Cs1 H2 K1 Pd1 in I4mm, #107, (110) facet, slab thickness = 9.0 Å by DFT (r2SCAN) → specific surface energy 0.18 J/m²
Nb4 S2 Se2 Ta1 in C2/m, #12, neutral vacancy on the Se sublattice (V_Se), 27-atom cell, μ_i = μ_i(pure element) by DFT (PBEsol) → energy of formation 3.46 eV